BEEF-vdW predicts that CoTi2O4 (Fd-3m) (remark: doubtful) has a density of states within about 0.4 eV of the Fermi level of 0.610 states/eV per atom, a spin polarisation near the Fermi level of -73.03 % and a largest spin moment on one atom of 2.251 μB.
r2SCAN gives Li3N (Pm-3m) a median energy of the optical transitions of 3.780 eV.
rSCAN gives TiVF6 (I4/mmm) (on the lattice of ZrVF6) a computed band gap of 0.71 eV.
PET-MAD-S 1.6 (machine-learned potential) gives WAs2 (C2/m) (+2.4% biaxial strain in the (100) plane, other dimensions held) an energy relative to the unstrained cell of 17.72 meV/atom and a mean in-plane stress, positive in tension of 6.779 GPa.
PBEsol gives RaAs2O6 (P-31m) (+0.8% uniaxial strain along [1-100]) an energy relative to the unstrained cell of 0.420 meV/atom and a uniaxial stress, positive in tension of 1.391 GPa.
HLE17 predicts that BiTlF6 (Fm-3m) (+2.4% uniaxial strain along [001]) (remark: doubtful) has a hole mass (harmonic mean over directions) of 0.930 m_e.
HSE06 gives Sr2LuNbO6 (C2/m) a volume of 13.8 Å³/atom.
r2SCAN-L predicts that hexagonal Sb2Te (P-3m1) (+3% shear strain between [11-20] and [1-100]) has a density of states within about 0.2 eV of the Fermi level of 0.078 states/eV per atom.